Calculated properties

cubic CaBi3 [Pm-3m] / GGA-PBEsol / unit-cell parameter a: 4.917 angstrom / density: 9.318 g/cm³ / average nearest-neighbor distance ⟨dNN⟩: 3.477 angstrom
MgSnS2, atomically thin sheet, uniaxial strain εxx = +1%, x ∥ shortest lattice vector / r²SCAN (remark: doubtful) / E_vac − E_VBM: 6.3 eV
orthorhombic ErZrC4 [Pmmm] / PET-OMat-S (machine-learned potential) / formation energy from the elements: 0.2 eV atom⁻¹
orthorhombic MnFe2CoPt8 [Pmm2] / WC / calculated band gap: 0.0 eV
triclinic CdVBiO6 [P-1] / PET-MAD-S 1.6 (machine-learned potential) (remark: without LO-TO splitting) / highest phonon wavenumber at q = 0 (without LO–TO splitting): 904 1/cm
Ruddlesden-Popper Sr2MnO4 / GGA-PBE (remark: doubtful) / density of electronic states g(E) within roughly 0.2 eV on either side of the Fermi level: 0.073 states/eV per atom / spin polarisation near the Fermi level: 99.94 %
monoclinic CsCrP2Se7 [C2], uniaxial strain ε = +0.5% along [100] / GGA-PBE / calculated band gap: 0.7 eV
orthorhombic Sr2CrAlO5 [Ima2] / r²SCAN / magnetic moment: 0.0 μ_B/atom
KLaGeO4 [P4/nmm] / MACE-MPA-0 (machine-learned potential) / elastic stiffness constant C44: 46.12 GPa / polycrystalline Poisson's ratio ν (Hill average): 0.270 / speed of sound (longitudinal, polycrystalline): 5.719 km/s / isotropic aggregate VS: 3.211 km/s / Debye temperature ΘD from the average sound velocity: 439.0 K
Cs6CuAgO2 [P-6m2] / r²SCAN / unit-cell parameter a: 8.033 angstrom / c lattice constant: 7.183 angstrom / density: 4.140 g/cm³ / average nearest-neighbor distance ⟨dNN⟩: 3.064 angstrom / shortest O–neighbor distance in the first coordination shell: 2.826 angstrom / maximum first-shell bond length around oxygen: 2.826 angstrom
tetragonal LuNaSSe [I41md], uniaxial strain ε = +0.5% along [110] / PBE+D3 / directional harmonic mean hole mass ⟨1/mh*⟩⁻¹: 0.511 m₀ / ΔE vs. the undeformed cell: 0.222 meV per atom / applied uniaxial stress (σ > 0 for tension): 0.537 GPa
rhombohedral ordered ZnS0.5Se0.5 [R3m] / GW (G0W0 from PBE) / calculated smallest valence-to-conduction band gap at the same k-point: 2.608 eV
KNa2Cl3 [Immm], +1% uniaxial strain along [100] / GGA-PBEsol / cell volume per atom: 25 Å3/atom
monoclinic ordered Sn0.5Si0.5O2 [P21], uniaxial strain ε = +3.6% along [100] / AM05 / CBM effective mass: 0.56 m₀
SnZr2CGe2 [I-4m2], -3% biaxial strain in the (001) plane / GGA-PBE (remark: doubtful) / ΔE vs. the undeformed cell: 8.331 meV per atom
cubic Ti3InN [Pm-3m] / SevenNet-0+D3(BJ) (machine-learned potential) / minimum optical phonon frequency ω_min at the Γ point (imaginary modes negative): 154.1 1/cm
cubic NiFe [Pm-3m] / GGA-PBE (remark: without LO-TO splitting) / highest phonon wavenumber at q = 0 (without LO–TO splitting): 216 1/cm
BiSbS3, atomically thin sheet, at the lattice parameters of BiSbSe3 / r²SCAN (remark: doubtful) / E_vac − E_VBM: 6.4 eV
rhombohedral GeSb2Te4 [R-3m], under biaxial strain of +1% in the (0001) plane / r²SCAN (remark: doubtful) / density of electronic states g(E) within roughly 0.2 eV on either side of the Fermi level: 0.340 states/eV per atom
trigonal InSc3Al2N6 [P3m1] / BLYP / CBM effective mass: 0.37 m₀
W2Se3Te [Imm2], -0.5% biaxial strain in the (010) plane / PBE+D3(BJ) / maximum first-shell bond length around selenium: 2.545 angstrom / strain component in the direction normal to (010): 0.222 %
tetragonal CuZnCr4O8 [I-4m2] / MACE-MPA-0 (machine-learned potential) (remark: doubtful) / cell volume per atom: 11 Å3/atom
monoclinic MnGaSe2I [P2/m], at the lattice parameters of MnGaSe2Br / MS2 / magnetic moment: 1.0 μ_B/atom
SrPdCoBi2 [P21/m] / GGA-PBE / calculated k-mesh bandgap (can be wider than the actual bandgap, values under 0.1 eV given as 0): 0.00 eV